First-principles data

Task: estimate the DD-PBE0 on HSE06 geometries result for As_O in monoclinic zirconia (space group P21/c) (charge 0, spin 1/2, on the O site with 3 Zr at a mean 2.09 Å, about C1 symmetry, nucleus: Zr with 6 O at 2.07 to 2.29 Å and 1 As at 2.53 Å, 2.53 Å from the atom with the most spin) (remark: this charge is never the stable one).
Answer: quadrupole coupling eQVzz/h of ⁹¹Zr 34.6 MHz and net spin on the atom (in its Voronoi cell) 0.076 electrons